Computed values

Q: What does HSE06 give for a divacancy (V2) (V(Si)–V(Si)) in Si (charge -1, spin 1/2, about Cs symmetry, nucleus: Si with 3 Si at 2.36 to 2.40 Å, 3.58 Å from the atom with the most spin, mean of 2 alike) (remark: the ground state is unsure; may not be the lowest state of this charge; may be spin-contaminated; not the lowest state that a search found; the isotropic part lacks core polarization)?
A: The ²⁹Si a_iso is -389 MHz and the A_dip(²⁹Si) (A∥ = A_iso + 2A_dip) is -20.4 MHz.

Q: What does DD-PBE0 on HSE06 geometries give for the nitrogen–oxygen complex (N(C)–Oᵢ) in 4H-SiC (4H polytype, charge 0, spin 1/2, on the quasi-cubic site of C, about Cs symmetry, nucleus: Si with 4 C at 1.88 to 1.89 Å, 2.71 Å from the atom with the most spin, mean of 2 alike) (remark: this charge is never the stable one; the isotropic part lacks core polarization)?
A: The ²⁹Si a_iso is -21.7 MHz and the A_dip(²⁹Si) (A∥ = A_iso + 2A_dip) is -0.84 MHz.